Simulation summary

orthorhombic ordered Si1.5Ge0.5C (C222), at a pressure of 9 GPa by DFT (PBEsol) -> N(E) within ~0.4 eV of EF 0.123 states/eV per atom